Calculated properties

According to r2SCAN, TiWRu2 (P4/mmm) (-3% biaxial strain in the (001) plane) has a strain along the (001) plane normal of 3.677 %.
According to PBE, Mg3MnTe4 (P-4m2) (+0.75% biaxial strain in the (001) plane) has a strain along the (001) plane normal of -0.998 %.
According to PBEsol, YFe2Si2 (I4/mmm) (+2% biaxial strain in the (001) plane) has a strain along the (001) plane normal of -1.824 %.
According to PBE, potassium gadolinium chromium oxide (KGdCr2O6) (P4/mmm, tetragonal) (biaxially strained by -1.5% in the (001) plane) has a strain along the (001) plane normal of 1.312 %.
According to PBEsol, FePdNiPt (P4/mmm) (+1.2% biaxial strain in the (001) plane) has a strain along the (001) plane normal of -1.553 %.
At the PBE level, lithium scandium cobalt hydride (LiScCoH5) (P4/nmm, tetragonal) (biaxially strained by -1.5% in the (001) plane) shows a strain along the (001) plane normal of 0.660 %.
According to PBE, cristobalite-like boron phosphate (biaxially strained by -1% in the (001) plane) has a strain along the (001) plane normal of 0.551 %.
At the PBE level, molybdenum tungsten oxide (MoWO6) (P4mm, tetragonal) (biaxially strained by -1.6% in the (001) plane) shows a strain along the (001) plane normal of 2.720 %.
According to PBEsol, barium calcium titanium oxide (BaCaTi2O6) (P4/mmm, tetragonal) (biaxially strained by +1.5% in the (001) plane) has a strain along the (001) plane normal of -0.880 %.
At the r2SCAN level, indium tin telluride (InSnTe2) (P4/mmm, tetragonal) (biaxially strained by -0.5% in the (001) plane) shows a strain along the (001) plane normal of 0.471 %.
According to PBEsol, rutile tungsten dioxide (P42/mnm, tetragonal) (biaxially strained by +1.6% in the (001) plane) has a strain along the (001) plane normal of -0.898 %.
At the PBEsol level, Sn2Si3Ge5 (I-4m2, tetragonal) (biaxially strained by -2.4% in the (001) plane) shows a strain along the (001) plane normal of 1.931 %.
At the PBE level, lead hafnium titanium oxide (Pb2HfTiO6) (I4/m, tetragonal) (biaxially strained by -2.25% in the (001) plane) shows a strain along the (001) plane normal of 1.951 %.
At the PBEsol level, GeSi3 (P-4m2) (-1.5% biaxial strain in the (001) plane) shows a strain along the (001) plane normal of 1.186 %.
According to PBE, scandium indium nitride (Sc2InN3) (I4/mmm, tetragonal) (biaxially strained by -1.5% in the (001) plane) has a strain along the (001) plane normal of 1.208 %.
At the PBE level, strontium nickel arsenide (SrNi2As2) (I4/mmm, tetragonal) (biaxially strained by -2.4% in the (001) plane) shows a strain along the (001) plane normal of 4.443 %.
According to PBE, molybdenum germanide (Mo5Ge3) (I4/mcm, tetragonal) (biaxially strained by +0.8% in the (001) plane) has a strain along the (001) plane normal of -0.619 %.
According to PBEsol, Ti2PdZn (P4/mmm) (+2% biaxial strain in the (001) plane) has a strain along the (001) plane normal of -3.238 %.
According to r2SCAN, tetragonal calcium titanate perovskite (biaxially strained by -1.2% in the (001) plane) has a strain along the (001) plane normal of 0.788 %.
At the LDA level, cobalt nickel tin silicide (CoNiSnSi) (P4mm, tetragonal) (biaxially strained by -1.5% in the (001) plane) shows a strain along the (001) plane normal of 2.571 %.
At the PBEsol level, intermetallic V3PdCu3Mg (P4mm, tetragonal) (biaxially strained by +1.2% in the (001) plane) shows a strain along the (001) plane normal of -1.649 %.
At the PBE level, NbCrN (P4/nmm) (-1.2% biaxial strain in the (001) plane) shows a strain along the (001) plane normal of 0.695 %.
According to PBE, lanthanum copper oxyselenide (P4/nmm, tetragonal) (biaxially strained by -1% in the (001) plane) has a strain along the (001) plane normal of 1.135 %.
According to PBEsol, BaAg2GeS4 (I-42m, tetragonal) (biaxially strained by +3% in the (001) plane) has a strain along the (001) plane normal of -3.934 %.